Calculations on C6H6(ad) → cyclo-CCHCHCHCHCH(ad) + H(ad) on molybdenum (321) with harmonic transition-state theory on optB88-vdW//rev-vdW-DF2 (remark: the same calculation in rev-vdW-DF2 missed its lab check on barriers) yield a lg(k_fwd/s⁻¹) at 200 °C of 4.7, a lg(k_fwd/s⁻¹) at 300 °C of 6.2, a lg(k_fwd/s⁻¹) at 400 °C of 7.3, a 300 °C reverse rate constant per site at unit coverages, log10(k/s⁻¹) of 3.8 and a reactive sticking coefficient at 300 °C (log10) of 0.0.

Calculations on AlClF2(a) → AlClF(a) + F(a) on RhAl(110)-Al/Rh with harmonic transition-state theory on RPBE//rev-vdW-DF2 yield a lg(k_fwd/s⁻¹) at 200 °C of 7.9, a lg(k_fwd/s⁻¹) at 300 °C of 8.8, a lg(k_fwd/s⁻¹) at 400 °C of 9.4, a 300 °C reverse rate constant per site at unit coverages, log10(k/s⁻¹) of 11.1 and a reactive sticking coefficient at 300 °C (log10) of 0.0.

With harmonic transition-state theory on rev-vdW-DF2, we obtain for Al(CH2CHCH2)I2(a) → Al(CH2CHCH2)I(a) + I(a) on IrAl(110)-Al/Ir (remark: this method missed its lab check on barriers) a lg(k_fwd/s⁻¹) at 200 °C of 10.2, a lg(k_fwd/s⁻¹) at 300 °C of 10.5, a lg(k_fwd/s⁻¹) at 400 °C of 10.7, a 300 °C reverse rate constant per site at unit coverages, log10(k/s⁻¹) of 10.0 and a reactive sticking coefficient at 300 °C (log10) of 0.0.

Calculations on the elementary step CH3C(C)CCH2* + * → CH3C(C)CCH* + H* on Ru(0001) with harmonic transition-state theory on optB88-vdW//rev-vdW-DF2 (remark: the same calculation in rev-vdW-DF2 missed its lab check on barriers) yield a lg(k_fwd/s⁻¹) at 200 °C of 9.3, a lg(k_fwd/s⁻¹) at 300 °C of 10.0, a lg(k_fwd/s⁻¹) at 400 °C of 10.5 and a 300 °C reverse rate constant per site at unit coverages, log10(k/s⁻¹) of 7.0.